DFT results

With r2SCAN, we obtain for Ba2Zn3Si (Fmmm, #69) a Drude plasma energy ħΩ_p of 2.37 eV, an rms band velocity at the Fermi level of 3.73 ×10⁵ m/s, a ρ0λ product of 40.2 ×10⁻¹⁶ Ω m², a min. plasma freq. of 1.78 eV, a ħω_p (max) of 2.64 eV and a product of bulk resistivity and mean free path (ρ0λ) along the optimal axis of 34.6 ×10⁻¹⁶ Ω m².

Calculations on KCoHfS3 (P21/m, #11) with r2SCAN yield a minimum Co–S interatomic distance of 2.28 Å, a minimum Hf–S interatomic distance of 2.50 Å and a minimum K–S interatomic distance of 3.15 Å.

Calculations on Ba2Pd4InGe3 (P-4m2, #115) with r2SCAN yield an In 5p orbital occupancy per atom of 2.0, an occupied In 5p band centre relative to EF of -3.10 eV, a Ge 4s orbital occupancy per atom of 1.6, an occupied Ge 4s band centre relative to EF of -8.47 eV, a Ge 4p orbital occupancy per atom of 3.0 and an occupied Ge 4p band centre relative to EF of -2.76 eV.

With r2SCAN, we obtain for La2Ir4Ga3Al (P-4m2, #115) a minimum Ir–Ga interatomic distance of 2.49 Å, a minimum Ir–Al interatomic distance of 2.53 Å and a minimum La–Ga interatomic distance of 3.25 Å.

With r2SCAN+rVV10 shifted to the HSE06 gap, we obtain for Tl3Ca2PaS6 (C2/m, #12) a calculated energy difference ΔE (absorption onset minus band gap) of 0.54 eV, a direct absorption onset at α = 10 μm⁻¹ of 3.50 eV, an absorption coefficient at 589 nm from direct transitions of 0.00 per μm and a maximum theoretical PV efficiency for a 0.5-micrometer-thick absorber (direct absorption only) of 3.9 %.

Calculations on Ba5LaS6 (C2/m, #12) with r2SCAN+rVV10 yield an elastic stiffness C44 of 40.5 GPa, an elastic stiffness C55 of 40.4 GPa, an elastic stiffness C66 of 30.1 GPa, an elastic stiffness C15 of -14.1 GPa, an elastic stiffness C25 of 15.0 GPa and an elastic stiffness C35 of 0.3 GPa.

With r2SCAN, we obtain for V6Ru5Rh (C2/m, #12) a V 3d orbital occupancy per atom of 3.8, an occupied V 3d band centre relative to EF of -2.56 eV, a Ru 4d orbital occupancy per atom of 7.3, an occupied Ru 4d band centre relative to EF of -3.25 eV, a Rh 4d orbital occupancy per atom of 8.2 and an occupied Rh 4d band centre relative to EF of -3.62 eV.

Calculations on C12H20O2 (P21, #4) with r2SCAN+rVV10 yield a minimum H–O interatomic distance of 0.99 Å, a minimum C–H interatomic distance of 1.08 Å and a shortest C–C distance of 1.34 Å.

With r2SCAN, we obtain for Ir2Cu2Zn5 (P-1, #2) a total DOS at the Fermi energy calculated with SOC of 0.29 per eV per atom and a cohesive energy including spin-orbit coupling of 3.28 eV per atom.

Calculations on Na4Ho3YSe8 (R-3m) with r2SCAN+rVV10 yield an E_form of -1.99 eV per atom.

Calculations on YRh2Pt3 (Cmmm, #65) with r2SCAN yield a bulk modulus B of 205 GPa.

Calculations on Cs2SrH4 (I4/mmm, #139) with HSE06 yield a calculated direct gap Eg^dir of 3.84 eV and a calculated Eg^SOC of 3.83 eV.